DFT results

- diiron silicide (space group #164), Si-site Ga (GaSi), 1/12 substitution: DFT (PBEsol) lattice constant a 3.892 Å, lattice constant c 4.783 Å, mean distance from the doped site to its 8 nearest neighbours 2.431 Å, change in volume per atom 0.609 %
- rock-salt SnTe (space group Fm-3m), Mo substituting for Sn, 1 in 16: hybrid DFT (HSE06) (remark: doubtful: the moment doesn't fit the electron count, so bands are partly filled on this k-mesh) calculated gap between filled and empty levels 0.000 eV, net spin moment of the cell 3.75 μB, largest spin moment on one atom 3.146 μB
- MnNi6Zn (space group P-6m2), neutral Zn-on-Ni antisite (site 1 of 2), 24-atom cell, from the pure elements: DFT (r2SCAN) (remark: doubtful) formation energy -0.1 eV
- MgLa3AlS7 (space group #173): PET-OMat-S (machine-learned potential) formation energy -1.9 eV per atom
- In4N2PAs (space group #160), N-site O (ON) (site 2 of 2), 1/8 substitution: DFT (r2SCAN) density of states within about 0.4 eV of the Fermi level 0.108 states/eV per atom
- ordered Cs1.5Li1.5As (space group #166), Li-site Cd (CdLi), 1/12 substitution: DFT (PBEsol) lattice constant a 6.434 Å, lattice constant c 22.43 Å, mean distance from the doped site to its 2 nearest neighbours 2.517 Å, change in volume per atom 1.109 %
- Pd5SnAs2 (space group Immm): hybrid DFT (HSE06) formation energy -0.5 eV per atom
- MgZn4Se4S (space group #5): DFT (PBEsol) (remark: doubtful: it relaxed to a cell whose proportions differ from the given one's by over 8%) volume 22 Å³ per atom
- zinc diarsenide (space group #14), Zn-site Cd (CdZn) (site 1 of 2), 1/16 substitution: N12 (remark: doubtful: it includes the strain energy of another functional's geometry) substitution energy 0.5 eV
- Ca2AuGa (space group #38): DFT (PBEsol) volume 25 Å³ per atom
- Pd2In3 (space group #164), Pd-site Ag (AgPd), 1/12 substitution: DFT (r2SCAN) substitution energy 1.3 eV
- SrCo2C2 (space group #139), Co-site Ni (NiCo), 1/10 substitution: DFT (r2SCAN) density of states within about 0.4 eV of the Fermi level 0.284 states/eV per atom